CHCHCHC + O → CCHCHC + OH reaction with all species adsorbed on Ru(10-11) by harmonic transition-state theory on r2SCAN+rVV10//rev-vdW-DF2 (remark: the same calculation in rev-vdW-DF2 missed its lab check on barriers) → log10 k_fwd (s⁻¹ per site, unit coverages) at 200 °C -1.4, log10 k_fwd (s⁻¹ per site, unit coverages) at 300 °C 1.2, log10 k_fwd (s⁻¹ per site, unit coverages) at 400 °C 3.0, log10(k_rev/s⁻¹) at 300 °C, per site at unit coverages 1.7
surface reaction BH₂N(CH₃)₂_ads → BHN(CH₃)₂_ads + H_ads on single-crystal Mo(110) by harmonic transition-state theory on r2SCAN+rVV10//rev-vdW-DF2 (remark: the same calculation in rev-vdW-DF2 missed its lab check on barriers) → decadic logarithm of the forward rate coefficient in s⁻¹ at 200 °C 9.4, decadic logarithm of the forward rate coefficient in s⁻¹ at 300 °C 10.2, decadic logarithm of the forward rate coefficient in s⁻¹ at 400 °C 10.8, log10(k_rev/s⁻¹) at 300 °C, per site at unit coverages 8.3, log10 of the reactive sticking probability at 300 °C 0.0